DFT (LDA) run on rhombohedral germanium diselenide (space group R-3m), on the lattice of HfSe2 finished: calculated bandgap energy = 0.00 eV [experiment: unstrained GeSe2 (amorphous): optical gap = 2.2 eV (optical absorption)]
GW (G0W0 from r²SCAN) run on hexagonal SrCaNCl (space group P6_3mc) finished: calculated lowest direct bandgap = 3.733 eV
PET-MAD-S 1.6 (machine-learned potential) run on trigonal InGa2PBi2 (space group P3m1) finished: lowest zone-center optical phonon frequency (negative if imaginary) = 29.65 1/cm
DFT (LDA) run on hexagonal platinum (space group P6_3/mmc) finished: ρ0λ within the basal plane = 3.721 10⁻¹⁶ Ω m², ρ × λ parallel to the c axis = 8.446 10⁻¹⁶ Ω m²
CHGNet 0.3.0 (machine-learned potential) run on hexagonal Pt2Te (space group P6_3/mmc), +3% uniaxial strain along [1-100] (remark: without LO-TO splitting) finished: top zone-centre optical mode = 160 1/cm
DFT-r2SCAN run on trigonal PtNiCuAl3 (space group P3m1), -1.2% uniaxial strain along [1-100] finished: electron-phonon resistivity at 300 K = 9.5 uOhm cm
DFT-r2SCAN run on trigonal YTiZr (space group P3m1) finished: ρ0λ within the basal plane = 10.07 10⁻¹⁶ Ω m², ρ × λ parallel to the c axis = 13.36 10⁻¹⁶ Ω m²
DFT-r2SCAN run on rhombohedral ZnSnAsSb (space group R3m) (remark: without LO-TO splitting) finished: top zone-centre optical mode = 232 1/cm